With HSE06, we obtain for BaCoNiP2 (100) (space group I-4m2, tetragonal) (film 7.6 angstroms in thickness) a density of states within about 0.2 eV of the Fermi energy of 0.300 states/eV per atom.
Calculations on the (110) surface of NbW (space group P4/nmm) (11.2 Å film) with r2SCAN yield a density of states within about 0.2 eV of the Fermi energy of 1.186 states/eV per atom.
Calculations on Ni2Cu (001) (space group C2/c, monoclinic) (film 10.1 angstroms in thickness) with r2SCAN+rVV10 yield a density of states within about 0.2 eV of the Fermi energy of 1.129 states/eV per atom, a spin polarisation near the Fermi level of -74.78 % and a maximum site-projected spin moment of 0.824 Bohr magnetons.
With PBEsol, we obtain for Au8Al (100) (space group C2/m, monoclinic) (film 8.8 angstroms in thickness) (remark: doubtful) a density of states within about 0.2 eV of the Fermi energy of 0.284 states/eV per atom.
With PBEsol, we obtain for InSn3Bi (001) (space group P21/m, monoclinic) (film 8.7 angstroms in thickness) a density of states within about 0.2 eV of the Fermi energy of 0.556 states/eV per atom.
Calculations on the (0001) surface of Mg3Hf3Zr (space group P63/m) (9.9 Å film) with PBEsol yield a density of states within about 0.2 eV of the Fermi energy of 0.967 states/eV per atom.
Calculations on the (010) surface of CrNiP (space group Pnma) (3.5 Å film) with PBEsol (remark: not the ground state) yield a density of states within about 0.2 eV of the Fermi energy of 0.807 states/eV per atom, a spin polarisation near the Fermi level of 46.20 % and a maximum site-projected spin moment of 2.588 Bohr magnetons.
With PBEsol, we obtain for RuNi4 (space group Immm, orthorhombic) a density of states within about 0.2 eV of the Fermi energy of 1.563 states/eV per atom.
Calculations on Zr2NbIn (space group P4/mmm, tetragonal) with PBEsol yield a density of states within about 0.2 eV of the Fermi energy of 0.985 states/eV per atom, a ⟨vF⟩ of 3.501 10⁵ m/s, an arithmetic mean of the Voigt and Reuss shear moduli of 45.70 GPa, an E_Hill of 121.1 GPa, an elastic stiffness constant C11 of 165.8 GPa and an elastic stiffness constant C12 of 100.8 GPa.
With rVV10, we obtain for a two-dimensional crystal of TiF (space group R-3m, rhombohedral) (number of layers: 2) a density of states within about 0.2 eV of the Fermi energy of 0.365 states/eV per atom.
Calculations on HfNb2Te6 (space group C2/m) with r2SCAN+D3(BJ) yield a density of states within about 0.2 eV of the Fermi energy of 0.505 states/eV per atom.
Calculations on IrPtSi (110) (space group F-43m, cubic) (film 6.0 angstroms in thickness) with vdW-DF (remark: doubtful) yield a density of states within about 0.2 eV of the Fermi energy of 0.675 states/eV per atom.